Simulation summary

addition of H3PO4 to [Ge(HPO4)(OH)3]⁻ in water to give [Ge(H2PO4)2(OH)3]⁻, ligand, in any protonation state: phosphate
functional: ωB97M-V/C-PCM//B3LYP-D4 with no outer waters
remark: not checked against measurements, and ωB97M-V/SMD's mean absolute error on binding constants is 9.3 log units
logarithm of the equilibrium constant (log_10 K) at 25 °C: 6.6

N2H4* dissociation to 2 NH2* on Ir(111) pre-covered with 7.8 Cl atoms/nm², slab cell with a surface area of 1.03 nm²
functional: RPBE//rev-vdW-DF2
remark: not checked against measurements; the layer rearranges into a higher form than its reference, and a lower one may exist; the search may have missed a lower arrangement of the layer
reaction energy relative to isolated adsorbed species, without coadsorbate interactions: 0.39 eV

clean monoclinic WO3(001), reaction WF6 → WF5* + F* (dissociative adsorption), 1.08 nm² surface cell
functional: ωB97M-V//r²SCAN+rVV10
remark: not checked against measurements
reactant adsorption energy (negative if bound): -0.64 eV
energy of reaction, from isolated reactants to product: -0.46 eV
E_rxn at the most stable site found (product vs. separated reactants): -0.81 eV

additional F atom in a-Ta50N32O18, in one cell, at the highest saddle of the easiest endless path, with nearby atoms O 2.14, Ta 2.20, O 2.33, O 2.34, Ta 2.35, Ta 2.41 Å away, without zero-point energy
functional: RPBE on rescaled r²SCAN geometries
remark: not checked against measurements; a cell of the glass isn't fully settled; the settled glass's own saddles weren't calculated, which makes the barrier unsure; for H in metallic glasses such barriers are mostly above the measured ones; a learned potential made the glass
per-atom permeation barrier relative to gaseous F2: -0.09 eV

zinc-blende GaSb (space group F-43m, No. 216), Cr-on-Ga substitution (CrGa), most favourable atomic arrangement for each defect charge
functional: DFT-HSE06
remark: a charge isn't stable at this strain; not checked against measurements
ε(0/-1) − E_VBM at +2% (001) biaxial strain, lowest-energy orientation: -0.004 eV

NH2 adsorbed on the Mo(321) surface precovered with 6.3 × 10^14 I atoms/cm², surface cell area 1.11 nm²
functional: rev-vdW-DF2
remark: this method missed its lab check on clean surfaces
energy of formation from NH3(g) and H2(g): -1.10 eV
E_ads − E_ads(clean surface), positive if weaker: 0.63 eV

amorphous In-Ga-Zn oxide (In:Ga:Zn = 1:4:1), O atom (bonded to 1 In and 2 Ga; 2.64 Å from the defect) at interstitial H (charge +1; as a hydroxyl; nearest metals Zn at 2.4 Å, Ga at 2.5 Å, Ga at 2.5 Å, In at 2.7 Å and In at 2.8 Å)
functional: HSE06 on r²SCAN geometries
remark: such values missed their lab check; a learned potential made the glass
C_Q(¹⁷O): 5.72 MHz

amorphous oxide of Ga and Zn in the atomic ratio 1:2, O atom (neighbours Ga at 1.82 Å (which has 4 O), Zn at 1.93 Å (4 O), Zn at 1.95 Å (4 O); 3.23 Å from the defect) at an O vacancy holding one H (charge -1; as H on metal; the missing O was bonded to 1 Ga and 2 Zn; nearest metals Zn at 1.4 Å, Ga at 1.6 Å, Zn at 2.3 Å, Zn at 3.2 Å and Zn at 3.3 Å)
functional: DFT-r2SCAN
remark: not checked against measurements; a learned potential made the glass; metals trap two of the electrons, and in HSE06 such forms are almost never as stable as charge +1; without the cell's charged background, about 0.2 eV higher per unit of positive charge; with the core hole its sign may differ
initial-state oxygen 1s core-electron binding energy minus its mean value in the film without defects: -0.21 eV
change in the atom's initial-state O 1s binding energy on introducing the defect: 0.27 eV

O-vacancy defect near the interface between HfO2 and Ge(001), 0.4 Å into the amorphous HfO2 from interface 1, the upper (001) face of Ge against HfO2, total charge +2, reaction: H in the O vacancy + H on a nearby anion → the vacancy + H2
functional: HSE06 + transition-state theory with a kT/h prefactor
remark: one path at one site in one model; the vacancy has moved by the end; not checked against measurements
log10 of the ZPE-corrected reverse rate constant in s⁻¹ at 125 °C: 4.2
log10 of the ZPE-corrected reverse rate constant in s⁻¹ at 400 °C: 8.0

amorphous oxide with a metal composition of In:Ga:Zn = 2:1:1, O atom (bonded to 3 In and 1 Zn; 3.19 Å from the defect) at an O vacancy with one H 3.1 Å away (charge -1; as H on metal; the missing O was bonded to 1 Ga and 2 Zn; the metals nearest to the vacant site are Zn at 1.6 Å, Ga at 1.6 Å, Zn at 2.2 Å, Zn at 2.6 Å and In at 3.3 Å)
functional: HSE06 on r²SCAN geometries
remark: such values missed their lab check; a learned potential made the glass; the structure isn't a minimum in HSE06; it may ionize in a larger cell; metals trap two of the electrons, and in HSE06 such forms are almost never as stable as charge +1
C_Q(¹⁷O): 5.07 MHz

adsorbed CH3C on the Al/Ru-terminated (110) surface of RuAl, surface cell area 1.01 nm²
functional: r²SCAN+rVV10//rev-vdW-DF2
remark: not checked against measurements; the slab's lower magnetic state isn't used
integral formation energy per adsorbate at 1.0 nm⁻², CH4(g)/H2(g) references: 1.01 eV
integral formation energy per adsorbate at 2.0 nm⁻², CH4(g)/H2(g) references: 1.00 eV
integral formation energy per adsorbate at 3.9 nm⁻², CH4(g)/H2(g) references: 1.12 eV
integral formation energy per adsorbate at 5.9 nm⁻², CH4(g)/H2(g) references: 1.32 eV
integral formation energy per adsorbate at 6.9 nm⁻², CH4(g)/H2(g) references: 1.40 eV
integral formation energy per adsorbate at 7.9 nm⁻², CH4(g)/H2(g) references: 1.47 eV

diamond-cubic Ge (space group Fd-3m, No. 227), substitutional Nb atom (NbGe), at the measured lattice, charge -1, spin 1, about Td symmetry, nucleus: Nb with 4 Ge at 2.53 Å, part of the defect and with the most spin
functional: PBEsol on HSE06 geometries
remark: transition-metal guests' couplings missed their lab check; much of the isotropic part may be the PAW potential's error; the PAW potential put a test molecule's isotropic part far off; the orbital term is left out, and may be large
⁹³Nb isotropic hyperfine coupling constant: 13.7 MHz

a free-standing (011) film of 5 cation layers cut from polar orthorhombic (Pmn21) HfO2, indexed on a 3.4 × 5.1 × 3.8 Å cell, with 2 × (O replaced by 2 F) on each face per 43 Å² cell, faces named by its polarization as cut
functional: r²SCAN+rVV10
remark: not checked against measurements; the film left that phase as it relaxed, and what it became depends on the search
excess energy normalised to surface area, averaged over both sides, taking the crystal and free HF and H2O at 0 K as zero: -0.273 J m-2
E_form referenced to monoclinic P21/c bulk and free molecular HF and H2O at 0 K: 35.9 meV per cation
vacuum level step across the film (positive-polarization side minus negative-polarization side): 0.00 eV

the gas-phase protolysis RhCl3 + (CH3)3CNH2 → Rh((CH3)3CNH)Cl2 + HCl
functional: ωB97X-D3(BJ)
remark: a ground state's spin is unsure
reacting Rh-Cl bond length in reactant 1: 2.16 Å
Rh–Cl Mayer bond order in the first reactant (reacting bond): 1.09
q_Hirshfeld(Rh) in the first reactant: 0.47 e

HfZrO4 (space group Pc), La on Zr's site next to interstitial H, polar orthorhombic phase, Hf and Zr in alternate (001) planes, charge -1, spin 1/2, about C1 symmetry, nucleus: Zr with 7 O at 2.12 to 2.38 Å and 1 H at 2.43 Å, with the most spin
functional: r²SCAN on HSE06 geometries
remark: hardly checked against measurements for such a metal; this charge is never the stable one; much of the isotropic part may be the PAW potential's error; the isotropic part is numerically unsure by about 3 MHz; the orbital term is left out, and may be large; the isotropic part lacks core polarization; in a test radical the isotropic part was over 25% off the all-electron value
a_iso(⁹¹Zr): 68.2 MHz

ordered GeSe0.25S0.75 (space group P-1, No. 2), Sn-on-Ge substitution (SnGe), alloy with ordered site occupancy, 2i crystallographic site with 3 adjacent sulfur atoms, 2.44 Å away on average
functional: DFT-HSE06
only stable charge state: 0.00 e

[Ca(SO4)(OH)(H2O)5]⁻(aq), distorted pentagonal bipyramidal, singlet, ligand bound by 1 sulfuryl O; ligand, in any protonation state: sulfate
functional: B3LYP-D4/C-PCM with no outer waters
bond distance d(O–H) for the H with the most positive atomic charge: 0.970 Å
zero-point vibrational energy: 390.4 kJ mol⁻¹
coordination number of the Ca center: 7

amorphous oxide with a metal composition of In:Ga:Zn = 2:3:1, O atom (neighbours Ga at 1.88 Å (which has 4 O), In at 2.13 Å (5 O), In at 2.17 Å (6 O); 2.78 Å from the defect) at an O vacancy (charge +2; the missing O was bonded to 2 In, 1 Ga and 1 Zn; nearest metals In at 2.0 Å, Zn at 2.0 Å, In at 2.4 Å, Ga at 2.6 Å and Ga at 3.6 Å)
functional: r²SCAN ΔSCF
remark: not checked against measurements; a learned potential made the glass; without the cell's charged background, about 0.2 eV higher per unit of positive charge
ΔE_B(O 1s) with respect to the pristine-film O average: -0.26 eV

N penetration TS at Ti5Si3(0001) (Si/Ti-terminated), between the most favorable on-surface site and the most favorable site in the first 2.15 Å below the surface, 2.1 N atoms/nm²
functional: rev-vdW-DF2
largest shift in a host atom's position: 0.73 Å
host strain energy E_strain: 0.63 eV

the transition state of the gas-phase ligand exchange NbH2F3 + AlH3 → NbH3F2 + AlH2F, singlet path
functional: ωB97X-D3(BJ)
magnitude of the imaginary vibrational frequency: 229 cm^-1
length of the additional Nb-Al bond between the two reactants: 2.81 Å
order of the additional niobium-aluminum bond between the two reacting species from Mayer analysis: 0.39
length of the additional H-Al bond between the two reactants: 1.88 Å
order of the additional hydrogen-aluminum bond between the two reacting species from Mayer analysis: 0.27
net charge of the first reactant fragment from Hirshfeld population analysis: 0.01 e

third intermediate in the aqueous cleavage of the Y-O bond of YF2(H2O)-OY(OH)2(H2O) (a cluster model of Y2O3) by H2O2 (keeping its O-O bond), 3 further explicit waters, etchant at 1 mol/L, a path on which the metal first binds the new group; at this point: with the bond whole and a new group other than water on the metal
functional: ωB97M-V/SMD//B3LYP-D4
Wiberg bond index of the Y–O bond to the leaving group: 0.39
IAO charge on the central Y atom: 1.37 e
q_IAO(leaving O): -0.87 e

β-Si3N4 (space group P63/m), P on Si's site next to a vacancy of N, on the N site with 3 Si neighbours at a mean 1.74 Å, net spin 0 μB at charge +2 and 1 μB at charge +1
functional: DFT-HSE06
remark: one charge is never the lowest (negative U)
(+/2+) double donor level above the valence band: 2.00 eV
(+/2+) double donor level below the conduction band: 3.76 eV

additional S atom in a-Ti42Si8N50, mean across supercells, quantum tunneling not included
functional: RPBE + harmonic transition-state theory on rescaled r²SCAN geometries and vibrations
remark: not checked against measurements; the glass itself settled at a site, which makes this unsure; a most stable site has a host atom moved to another place, and a lower one may have been missed; mostly host atoms move at a saddle, so the prefactor is poor; a cell of the glass isn't fully settled; the settled glass's own saddles weren't calculated, which makes the barrier unsure; a site's energy may be too low, if the glass itself settled; for H in metallic glasses such barriers are mostly above the measured ones; a learned potential made the glass; may be off by several orders of magnitude
diffusion coefficient at 25 °C as log₁₀(D/(m²/s)): -65.9
diffusion coefficient at 100 °C as log₁₀(D/(m²/s)): -54.0
diffusion coefficient at 400 °C as log₁₀(D/(m²/s)): -32.9

amorphous oxide of In and Zn in the atomic ratio 1:3, In atom (with a share of the trapped electrons; neighbours O at 2.11, 2.31, 2.34 and 2.34 Å; nearest metal Zn at 2.61 Å; 2.2 Å from the defect) at an O vacancy holding one H (charge -1; as H on metal; the missing O was bonded to 1 In and 3 Zn; nearest metals Zn at 1.9 Å, Zn at 2.1 Å, Zn at 2.1 Å, In at 2.2 Å and Zn at 3.1 Å)
functional: HSE06 ΔSCF on r²SCAN geometries
remark: not checked against measurements; a learned potential made the glass; it may ionize in a larger cell; metals trap two of the electrons, and in HSE06 such forms are almost never as stable as charge +1; without the cell's charged background, about 0.2 eV higher per unit of positive charge
ΔE_B(In 3d) with respect to the pristine-film In average: -0.35 eV

gas-phase reaction Ir(hfac)(CO) + CH4 → IrH(hfac)(CH3)(CO), hfac: hexafluoroacetylacetonate
functional: transition-state theory with Eckart tunneling on PW6B95-D3(BJ)//ωB97X-D3(BJ)
remark: the same calculation in ωB97M-V missed its lab check on rates; in ωB97M-V at 300 °C it's limited by collisions, so only an upper bound; overstated, as the saddle lies below the reactants; may be far slower at low pressure
log10 rate constant (cm3 molecule-1 s-1, 100 °C, high-P limit): -9.3
log10 rate constant (cm3 molecule-1 s-1, 200 °C, high-P limit): -9.2
log10 rate constant (cm3 molecule-1 s-1, 300 °C, high-P limit): -9.2
log10 rate constant (cm3 molecule-1 s-1, 400 °C, high-P limit): -9.1

amorphous Hf0.5Zr0.5O2 on amorphous SiO2, Si atom (bonded to 3 O at 1.53 to 1.55 Å; 2.0 Å from the defect's centre; 3.5 Å into the amorphous SiO2 from the interface) at an O vacancy (charge +2; 3.1 Å into the amorphous SiO2 from the interface) in a stack
functional: r²SCAN ΔSCF on HSE06 geometries
remark: atoms' shifts narrowly missed their lab check; one small model of the interface; includes a wider rearrangement of the stack; a final state kept from drawing electrons into an empty level; the frozen core made Si's shifts 12% too large in test molecules
defect-induced shift in the Si 2p binding energy of the same atom: 1.94 eV

Ga–O bond cleavage in the gallium silicate cluster model Ga(OH)2(H2O)–OSi(OH)3 by HF with H3O⁺ in aqueous solution, 3 extra explicit H2O, [preassociated etchant] = 1 M, via initial coordination of the entering group to the metal
functional: ωB97M-V/SMD//B3LYP-D4
remark: this method missed its lab check; the metal has fewer neighbors than in many solids, so may react far more easily than its film; the metal may hold too few waters; ωB97M-V's barriers on metals are below measured ones; forms with a further bridge, which can be much lower, were left out
electronic part (gas phase) of the Gibbs activation barrier at 25 °C: 126.0 kJ mol⁻¹
implicit-solvent correction to the activation free energy at 25 °C: -81.7 kJ mol⁻¹
zero-point correction to the Gibbs free energy barrier at 25 °C: 0.3 kJ mol⁻¹
thermal enthalpy contribution to ΔG‡ at 25 °C: -3.0 kJ mol⁻¹
entropic barrier −TΔS‡ at 25 °C: 4.3 kJ mol⁻¹

the reaction HCOOH* → HCOO* + H* on Ru(0001) precovered with 2.9 PF3 per nm², 1.02 nm² cell
functional: rev-vdW-DF2
length of the breaking O-H bond in the transition state: 1.43 Å
magnitude of the imaginary frequency at the transition state in the rigid-slab approximation: 859 cm^-1
net charge on the adsorbate at the saddle point (Bader partitioning): -0.40 e
zero-point energy correction to the forward activation energy: -0.20 eV

interstitial Co in amorphous Si4O5N2, charge: 0, configurational average over supercells
functional: DD-PBE0 on r²SCAN geometries
remark: not checked against measurements; a learned potential made the glass; charge or spin leaves the guest in some cells; an electronic state is unsure; a lower path may be missing
barrier for 10 Å migration out of its deepest site: 2.13 eV

GaN(10-10) with one NH2 on each surface Ga atom and one H on each surface N atom, C atom (in C6H6N; bonded to H and 2 C; one of 5 alike) of the adsorbed product of the step NH2* + aniline → NHPh* + NH3, θ = 1.01 nm⁻²
functional: PBEsol ΔSCF on r²SCAN+rVV10 geometries
remark: not checked against measurements; the product may have lower forms
core-level C 1s binding-energy shift (relative to C bonded to H and 2 C in gaseous aniline, C-C 1.39 to 1.40 Å): -1.73 eV

aqueous [La(C3H2O4)2(H2O)7]⁻, tricapped trigonal prismatic, singlet, ligand bound by 2 carboxyl O; ligand, in any protonation state: malonate
functional: B3LYP-D4/C-PCM with no outer waters
smallest bond length r(La–O) to a ligand carboxyl group: 2.553 Å
La–O(ligand carboxyl) bond length (max.): 2.581 Å
d_min(La–OH2): 2.657 Å
longest La–water bond distance: 2.719 Å

a (110) superlattice of perovskite BaTiO3 and BaSnO3, 3 and 1 cation planes in turn, stress-free, space group Pmm2, pseudocubic axes a ≤ b
functional: PBEsol on r²SCAN+rVV10 geometries
remark: not checked against measurements
mean Sn Born charge Z* parallel to a: 5.28 e
average Z*_bb(Sn): 5.28 e
mean Born effective charge Z*_cc of Sn: 4.52 e
mean O Born charge Z* parallel to a: -2.98 e
average Z*_bb(O): -2.98 e
mean Born effective charge Z*_cc of O: -2.67 e